DD-r²SCAN run on monoclinic hafnium dioxide (P2_1/c, monoclinic), (C_O–H_i) defect complex, O sublattice position coordinated by 4 Hf atoms, mean separation 2.20 Å, total spin magnetization 1 μB (charge state 0), 0 μB (charge state -1), metastable state of the 0 defect (remark: one charge is never the lowest (negative U); the host also self-traps holes; such values missed their lab check) finished: emission width at 0 K (hole capture at charge -1) = 0.52 eV